Calculated properties

Within hybrid DFT (HSE06), the silicon–vacancy complex (Si$_{N}$–V$_{N}$) in beta-Si$_3$N$_4$ (charge -1, spin 1/2, on the N site with 3 Si at a mean 1.74 Å and the N site with 3 Si at a mean 1.74 Å, about C1 symmetry, nucleus: Si with 2 N at 1.77 Å and 2 Si at 2.17 to 2.48 Å, 3.1 Å from the atom with the most spin) (remark: this charge is never the stable one; the isotropic part lacks core polarization) is found to have a Fermi-contact hyperfine coupling a for silicon-29 of -157 MHz and an axial component b of the ²⁹Si hyperfine tensor (A∥ = a + 2b) of -4.90 MHz.
Within r2SCAN on HSE06 geometries, the indium–tin complex (In$_{Si}$–Sn$_{Si}$) in Si (charge 0, spin 1/2, about C3v symmetry, nucleus: Si with 4 Si at 2.35 to 2.36 Å, 3.76 Å from the atom with the most spin, mean of 3 alike) (remark: the isotropic part lacks core polarization) is found to have a Fermi-contact hyperfine coupling a for silicon-29 of -13.4 MHz and an axial component b of the ²⁹Si hyperfine tensor (A∥ = a + 2b) of -4.18 MHz.
Within r2SCAN on HSE06 geometries, the arsenic–hydrogen complex (As$_{Si}$–H$_{i}$) in 4H-SiC (P6$_3$mc) (4H polytype, charge +1, spin 1/2, on the quasi-cubic site of Si, about Cs symmetry, nucleus: Si with 4 C at 1.87 to 1.89 Å, 3.04 Å from the atom with the most spin, mean of 2 alike) (remark: this charge is never the stable one; the isotropic part lacks core polarization) is found to have a Fermi-contact hyperfine coupling a for silicon-29 of -23.5 MHz and an axial component b of the ²⁹Si hyperfine tensor (A∥ = a + 2b) of -2.34 MHz.